[WC] AlGaF6 (space group R-3, No. 148) (remark: doubtful: it includes the strain energy of another functional's geometry): enthalpy of mixing ΔH_mix from the R-3c end members GaF3 and AlF3 = 5.413 meV atom⁻¹